Computed values

| Crystal | Space group | System | Method | Result |
|---|---|---|---|---|
| tetragonal ReGaSi | P4/nmm, No. 129 | - | r2SCAN | volume per atom 13.6 Å^3/atom |
| K3(NO2)2I | C2/m | - | r2SCAN | volume per atom 23.6 Å^3/atom |
| SrRhH3 | Pm-3m | - | PBEsol | ρ 6.19 g cm⁻³; total DOS at the Fermi energy 0.18 per eV per atom |
| tetragonal TlLaSe4 | P4/n, No. 85 | gap: HSE06, wavelength: 589, thickness: 500 | r²SCAN with independent particles and HSE06's gap | IPA optical dielectric constant 8.01 |